DFT results

[ωB97X-D3(BJ)] intermediate in the gas-phase ligand-exchange reaction RuHCl(CO)₃ + BH₃ → RuH₂(CO)₃ + BH₂Cl, singlet, with both the reactant and the product bonds: r(B–Cl) for the bond made in the reaction = 1.90 Å, B–Cl Mayer BO (bond made in the reaction) = 0.82